Computed values

Formula; Space group; Case; Method; Remark; Result
orthorhombic yttrium scandium indium nitride YSc₂InN₄; No. 25; (010) in-plane biaxial strain of -2%; r²SCAN; -; "unit cell dimension a 3.225 Å; unit-cell parameter b 4.727 Å; unit-cell edge length c 6.439 Å; theoretical density 5.915 g/cm3; mean nearest-neighbour distance 2.244 Å; minimum first-shell distance around Sc 2.206 Å"
CdI2Cl; C2; -; GGA-PBEsol; doubtful: the cell and its end members may not have kept one structure; alloy formation enthalpy from the C2 parent compounds CdI₃ and CdCl₃ 21.80 meV/atom
Ca3MgCu2; P4/mmm; -0.5% biaxial strain in the (100) plane; r²SCAN+D3(BJ); -; theoretical band gap Eg 0.0 eV
rhombohedral radium palladium bromide RaPdBr₆; No. 166; in the RaPdCl₆ lattice; r²SCAN; -; "mean nearest-neighbour distance 2.560 Å; d_avg (Br site to first-shell neighbours) 2.450 Å"